Simulation summary

Sc4ZrN5 in Immm; r²SCAN; DOS within ~0.2 eV of EF 0.141 states/eV per atom
Rb2ReBr6 in Fm-3m, (110) surface, 11.1 Å film; optPBE-vdW (remark: not the ground state); valence band maximum below the vacuum level 5.72 eV
Ag3Mg4Rh2 in P-3m1; GGA-PBEsol (remark: without LO-TO splitting); maximum zone-center phonon frequency (no LO-TO splitting) 299 cm-1
2H-AlCuO2, scandium replacing copper, substituted fraction x = 1/8; r²SCAN; energy of substitution -0.92 eV
MoTe2 in P-6m2, sheet, 3 layers; HSE (remark: doubtful); hole conductivity effective mass (directional harmonic mean) 2.045 m_e
AuCu2La2 in P4/mbm, cobalt replacing copper, substituted fraction x = 1/12; GGA-PBEsol; DOS within ~0.4 eV of EF 0.755 states/eV per atom
Ni2AlO4 in I41/amd, neutral Ni vacancy, 28-atom cell; HISS; net μ_spin per cell 8 μ_B; max. atomic spin moment ms 1.755 μ_B
HfO2 in P42/nmc; HSE; calculated largest gap near EF 6.335 eV; calculated ε(lowest unoccupied) − ε(highest occupied) 6.335 eV; vs experiment: HfO2 (phase not stated): band gap = 6.0 eV (gate dielectric)